| Formula | System | Method | Remark | Result |
|---|---|---|---|---|
| Si dangling bond backed by two O and one Si near the SiO2/Si(110) interface | 1.4 Å into the amorphous SiO2 from interface 1, total charge -1, reaction: Si-H + H in a bond of the channel → bare Si + H2 | r2SCAN + harmonic transition-state theory | one path at one site in one model; the bonds that change differ from those named; only H's modes are counted; no tunnelling; the same calculation in HSE06 missed its lab check | hydrogen/deuterium rate ratio of the forward reaction at 125 °C 3.1; hydrogen/deuterium rate ratio of the forward reaction at 400 °C 2.0 |
| a Si dangling bond (backed by three O) near the interface of SiO2 on the polar faces of 4H-SiC | 4.6 Å into the amorphous SiO2 from interface 1, the Si face, (0001), of 4H-SiC against SiO2, total charge 0, reaction: Si• + H2O → Si-OH + H | r2SCAN + harmonic transition-state theory | one path at one site in one model; a higher saddle may be missing; more than one step, with one saddle converged; only H's modes are counted, with one too many at the saddle; no tunnelling; not checked against measurements | hydrogen/deuterium rate ratio of the forward reaction at 125 °C 1.1; hydrogen/deuterium rate ratio of the forward reaction at 400 °C 1.0; factor by which the reverse reaction is faster with hydrogen than with deuterium at 125 °C 0.2; factor by which the reverse reaction is faster with hydrogen than with deuterium at 400 °C 0.4 |
| intact Ge–Ge bond close to the GeO2/Ge(001) interface | 1.1 Å into the Ge from interface 1, total charge 0, reaction: among the atoms of Ge-Ge + NH3, a step that breaks Ge-Ge, Ge-Ge, Ge-N and N-H and forms Ge-H, Ge-N and Ge-H | r2SCAN + harmonic transition-state theory | one path at one site in one model; a more direct path may be much lower; only H's modes are counted; no tunnelling; not checked against measurements | hydrogen/deuterium rate ratio of the forward reaction at 125 °C 6.0; hydrogen/deuterium rate ratio of the forward reaction at 400 °C 2.9; factor by which the reverse reaction is faster with hydrogen than with deuterium at 125 °C 1.7; factor by which the reverse reaction is faster with hydrogen than with deuterium at 400 °C 1.5 |
| SiO2 on pseudomorphic Si0.75Ge0.25(001) with the in-plane lattice constant of Si | Si dangling bond (backed by two Si and one Ge, a centre of the Pb family) near the interface, 0.9 Å into the Si0.75Ge0.25 from interface 1, total charge 0, reaction: Si-H → bare Si + H on a nearby anion | r2SCAN + harmonic transition-state theory | one path at one site in one model; only H's modes are counted; no tunnelling; the same calculation in HSE06 missed its lab check | hydrogen/deuterium rate ratio of the forward reaction at 125 °C 2.1; hydrogen/deuterium rate ratio of the forward reaction at 400 °C 1.7 |